Crystal	Case	Method	Remark	Stiffness coefficient C11 [GPa]	Stiffness coefficient C22 [GPa]	Stiffness coefficient C33 [GPa]	Stiffness coefficient C23 [GPa]	Stiffness coefficient C13 [GPa]	Stiffness coefficient C12 [GPa]
Mg,Nb-codoped polar orthorhombic ZrO2 (Pca2₁) with 6.25% Mg and 12.5% Nb on the cation sites	fully relaxed, one Zr26Nb4Mg2O64 special quasirandom structure (SQS), single-domain, x_1 along the long axis and x_3 along P, with P referenced to fluorite	r²SCAN+rVV10	not checked against measurements	329	367	363	117	89	124
Ge,Ti-codoped polar orthorhombic ZrO2 (Pca2₁) with 6.25% Ge and 6.25% Ti on the cation sites	fully relaxed, one Zr28Ge2Ti2O64 special quasirandom structure (SQS), single-domain, x_1 along the long axis and x_3 along P, with P referenced to fluorite	DFT (PBEsol)	not checked against measurements	223	336	351	111	62	76